Simulation summary

## peracetic acid oxidation of the Ge-H bond of GeH3-H in water, oxidation by a one-step mechanism, 1 mol dm⁻³ etchant, 3 explicit water molecules added
ωB97M-V/SMD//B3LYP-D4 results
remark: this method missed its lab check; probably too high, as this functional overestimates saddles with a long O-O bond
electronic energy of the transition state relative to the separated reactants (Ge-O forms, H-O forms, Ge-H breaks and O-O breaks): 102.3 kJ/mol

## aqueous oxidation of the Ge-Ge bond of GeH2(GeH3)-GeH3 (a cluster model of germanium) by peracetic acid with HF, concerted oxidation pathway, 3 extra explicit waters, 1 mol L⁻¹ pre-associated etchant
ωB97M-V/SMD//B3LYP-D4 results
remark: this method missed its lab check; probably too high, as this functional overestimates saddles with a long O-O bond
electronic energy of the transition state relative to the separated reactants (2 Ge-O bonds form, Ge-Ge breaks, O-O breaks and H transfer): 109.0 kJ/mol

## the aqueous oxidation of the Ge-H bond of GeH(GeH3)2-H (a cluster model of germanium) by HO2⁻, no further explicit waters, etchant at 1 mol/L, one-step oxidation
ωB97M-V/SMD//B3LYP-D4 results
remark: this method missed its lab check; probably too high, as this functional overestimates saddles with a long O-O bond; with so few waters the separated reactants lie too high, so the etchant seems too reactive
electronic energy of the transition state relative to the separated reactants (Ge-O forms, H-O forms, Ge-H breaks and O-O breaks): 90.3 kJ/mol

## aqueous oxidation of the Ge-Ge bond of GeH(SiH3)2-GeH3 (a cluster model of SiGe) by peracetic acid, oxidation by a one-step mechanism, 1 mol dm⁻³ etchant, 3 explicit water molecules added
ωB97M-V/SMD//B3LYP-D4 results
remark: this method missed its lab check; probably too high, as this functional overestimates saddles with a long O-O bond
electronic energy of the transition state relative to the separated reactants (2 Ge-O bonds form, Ge-Ge breaks and O-O breaks): 104.5 kJ/mol

## aqueous cleavage of the Sn-O bond of Sn(CH3)(OH)2-OSn(OH)2CH3 (a cluster model of a tin-oxo resist) by OH⁻, 1 M etchant, +3 explicit H2O, hydrolytic cleavage
ωB97M-V/SMD//B3LYP-D4 results
remark: this method missed its lab check; no saddle was found, so a constrained structure stands in for it; includes the metal's uptake of water; the metal may hold too few waters; forms with a further bridge, which can be much lower, were left out
E_el(TS) − ΣE_el(isolated reactants) for Sn–O cleavage: -105.3 kJ/mol

## Ge(GeH3)2(SiH3)-H + CH3CO3H reaction in water (Ge-H bond oxidation, SiGe cluster model), oxidation by a one-step mechanism, 1 mol dm⁻³ etchant, 3 explicit water molecules added
ωB97M-V/SMD//B3LYP-D4 results
remark: this method missed its lab check; probably too high, as this functional overestimates saddles with a long O-O bond
electronic energy of the transition state relative to the separated reactants (Ge-O forms, H-O forms, Ge-H breaks and O-O breaks): 72.4 kJ/mol

## the aqueous oxidation of the Si-B bond of SiH2(OH)-BH3⁻ (a cluster model of boron-doped silicon) by H2O2, 3 further explicit waters, etchant at 1 mol/L, one-step oxidation
ωB97M-V/SMD//B3LYP-D4 results
remark: this method missed its lab check; probably too high, as this functional overestimates saddles with a long O-O bond
electronic energy of the transition state relative to the separated reactants (Si-O forms, B-O forms, Si-B breaks, O-O breaks and H transfer): 88.4 kJ/mol

## oxidation of the Ge–H bond in the germanium cluster model GeH2(GeH3)-H by HO2⁻ in water, oxidation by a one-step mechanism, 1 mol dm⁻³ etchant, 3 explicit water molecules added
ωB97M-V/SMD//B3LYP-D4 results
remark: this method missed its lab check; probably too high, as this functional overestimates saddles with a long O-O bond
electronic energy of the transition state relative to the separated reactants (Ge-O forms, H-O forms, Ge-H breaks and O-O breaks): 97.7 kJ/mol

## GeH(GeH3)2-H + H2O2 reaction (Ge–H oxidation, aqueous, Ge cluster model), oxidation by a one-step mechanism, 1 mol dm⁻³ etchant, 6 explicit water molecules added
ωB97M-V/SMD//B3LYP-D4 results
remark: this method missed its lab check; probably too high, as this functional overestimates saddles with a long O-O bond
electronic energy of the transition state relative to the separated reactants (Ge-O forms, H-O forms, Ge-H breaks, O-O breaks and H transfer): 121.5 kJ/mol

## the aqueous cleavage of the Si-Br bond of Si(SiH3)3-Br (a cluster model of silicon after a halogen's etch) by OH⁻, 3 further explicit waters, etchant at 1 mol/L, direct path with no adduct
ωB97M-V/SMD//B3LYP-D4 results
remark: this method missed its lab check; no saddle was found, so a constrained structure stands in for it
electronic energy of the transition state relative to the separated reactants (Si-O forms, Si-Br breaks and H transfer): -26.6 kJ/mol

## the aqueous oxidation of the Ge-Ge bond of Ge(GeH3)2(OH)-GeH3 (a cluster model of germanium) by peracetic acid, 3 further explicit waters, etchant at 1 mol/L, one-step oxidation
ωB97M-V/SMD//B3LYP-D4 results
remark: this method missed its lab check; probably too high, as this functional overestimates saddles with a long O-O bond
electronic energy of the transition state relative to the separated reactants (3 Ge-O bonds form, Ge-Ge breaks and O-O breaks): 73.8 kJ/mol

## cleavage of the Si–Br bond in the SiH2(SiH3)–Br cluster model of halogen-etched silicon by OH⁻ in aqueous solution, explicit solvation by 3 extra waters, 1 molar etchant, direct channel, not via an adduct
ωB97M-V/SMD//B3LYP-D4 results
remark: this method missed its lab check; no saddle was found, so a constrained structure stands in for it
electronic energy of the transition state relative to the separated reactants (Si-O forms, Si-Br breaks and H transfer): -22.1 kJ/mol

## the aqueous oxidation of the Ge-H bond of GeH(GeH3)2-H (a cluster model of germanium) by H2O2 with F⁻, 3 further explicit waters, etchant at 1 mol/L, its parts already together, one-step oxidation
ωB97M-V/SMD//B3LYP-D4 results
remark: this method missed its lab check; probably too high, as this functional overestimates saddles with a long O-O bond
electronic energy of the transition state relative to the separated reactants (Ge-O forms, H-O forms, Ge-H breaks, O-O breaks and H transfer): 124.4 kJ/mol

## the aqueous oxidation of the Ge-Ge bond of GeH2(GeH3)-GeH3 (a cluster model of germanium) by H2O2 with F⁻, 3 further explicit waters, etchant at 1 mol/L, its parts already together, one-step oxidation
ωB97M-V/SMD//B3LYP-D4 results
remark: this method missed its lab check; probably too high, as this functional overestimates saddles with a long O-O bond
electronic energy of the transition state relative to the separated reactants (2 Ge-O bonds form, Ge-Ge breaks, O-O breaks and 2 H transfers): 128.0 kJ/mol

## the aqueous cleavage of the Sn-O bond of Sn(OH)3-OSi(OH)3 (a cluster model of a silicate of Sn) by water, 3 further explicit waters, in pure water, hydrolysis
ωB97M-V/SMD//B3LYP-D4 results
remark: this method missed its lab check; no saddle was found, so a constrained structure stands in for it; includes the metal's uptake of water; the metal may hold too few waters; forms with a further bridge, which can be much lower, were left out
E_el(TS) − ΣE_el(isolated reactants) for Sn–O cleavage: -69.5 kJ/mol

## Si–Br bond cleavage in SiH3-Br by OH⁻ in aqueous solution, explicit solvation by 3 extra waters, 1 molar etchant, direct channel, not via an adduct
ωB97M-V/SMD//B3LYP-D4 results
remark: this method missed its lab check; no saddle was found, so a constrained structure stands in for it
electronic energy of the transition state relative to the separated reactants (Si-O forms, Si-Br breaks and H transfer): -17.7 kJ/mol

## the aqueous oxidation of the Si-H bond of Si(GeH3)(SiH3)2-H (a cluster model of SiGe) by H2O2, 3 further explicit waters, etchant at 1 mol/L, one-step oxidation
ωB97M-V/SMD//B3LYP-D4 results
remark: this method missed its lab check; probably too high, as this functional overestimates saddles with a long O-O bond
electronic energy of the transition state relative to the separated reactants (Si-O forms, H-O forms, Si-H breaks, O-O breaks and 4 H transfers): 139.4 kJ/mol

## aqueous cleavage of the Sn-O bond of Sn(CH3)(OH)2-OSn(OH)2CH3 (a cluster model of a tin-oxo resist) by water (helped by NH3), 1 M etchant, +3 explicit H2O, hydrolytic cleavage
ωB97M-V/SMD//B3LYP-D4 results
remark: this method missed its lab check; no saddle was found, so a constrained structure stands in for it; includes the metal's uptake of water; the metal may hold too few waters; forms with a further bridge, which can be much lower, were left out
E_el(TS) − ΣE_el(isolated reactants) for Sn–O cleavage: -72.8 kJ/mol